Simulation summary

We ran r2SCAN on Zr8O3N9 (R-3) and found that its rigidity modulus is 92 GPa and its Young's modulus E is 241 GPa.